Simulation summary

* Sc2O3 in C2/m, (100)-oriented surface, 11.3 Å film: PBEsol EA 2.81 eV
* WSeTe in P6_3mc, atomically thin sheet, 1 layer: r2SCAN+rVV10 (remark: doubtful) EA 3.17 eV
* Cs2SnCl6 in Fm-3m, (111)-oriented surface, 17.3 Å film: HSEsol EA 3.82 eV
* ordered Ge0.75Si0.25 in R3m, (11-20)-oriented surface, 8.0 Å film, hydrogen-capped: PBE EA 3.41 eV